Task: estimate the transition-state theory on r²SCAN+rVV10 result for trichloro(cyclopentadienyl)hafnium adsorbed on a full inhibitor layer of butanethiol (bound by BuSH + OH* → C4H9S* + H2O; 3.3 per nm²), less one molecule per cell, on OH-terminated amorphous HfO₂ (6.7 OH nm⁻²) (1.19 nm² supercell, gas pressure 10 Pa) (remark: not checked against measurements; one patch of a glass that a learned potential made; with estimated vibrations).
Answer: base-10 logarithm of the equilibrium fractional coverage of the intact adsorbate at 250 °C, without reactions -0.2

Task: estimate the transition-state theory on rev-vdW-DF2//r²SCAN+rVV10 result for MoCl5 adsorbed on a full inhibitor layer of diethyl sulfide (bound by Et2S → C2H5S* + C2H5*; 2.2 per nm²) on clean TiN(100) (cell footprint 1.78 nm²) (remark: not checked against measurements; with estimated vibrations).
Answer: Arrhenius E_des for intact molecular desorption at 400 °C 2.85 eV, log10 of the molecular desorption rate constant in s⁻¹ at 250 °C -8.3, log10 of the molecular desorption rate constant in s⁻¹ at 400 °C -2.1 and log10 of the molecular desorption rate constant in s⁻¹ at 550 °C 1.8

Task: estimate the r²SCAN+rVV10 result for the reaction O-[C3H9Si]* + TiBr4 → O-TiBr3* + [C3H9Si]Br at a full inhibitor layer of (dimethylamino)trimethylsilane (bound by SiMe3(NMe2) + H* → SiC3H9* + C2H7N; 2.8 per nm²), less one molecule per cell, on OH-terminated amorphous SiO₂ (4.1 OH nm⁻²) (cell footprint 1.45 nm²) (remark: not checked against measurements; one patch of a glass that a learned potential made; the slab has a lower form).
Answer: ΔETS (vs. separated reactants) 1.45 eV, ETS − EIS, with the adsorbed state as initial state (IS) 1.95 eV, ΔEr for forming the adsorbed products from the non-interacting reactants 0.04 eV and E(separated products) − E(separated reactants) 0.12 eV

Q: What does transition-state theory on r²SCAN+rVV10 give for the reaction [C6H6N]* + MoO2Cl2 → Cl* + [C6H6N]MoO2Cl* at a full inhibitor layer of aniline (bound by aniline → C6H6N* + ½ H2; 2.7 per nm²) on clean tungsten (110) surface (1.48 nm² supercell, gas pressure 10 Pa) (remark: not checked against measurements; no saddle was found; the product can fall back, so it assumes a further step that takes 1 s; the products lie above the transition state; with estimated vibrations)?
A: The log10 of net reaction events per site per second at 250 °C, disregarding competing reactions is -21.0, the log10 of net reaction events per site per second at 400 °C, disregarding competing reactions is -16.3 and the log10 of net reaction events per site per second at 550 °C, disregarding competing reactions is -13.3.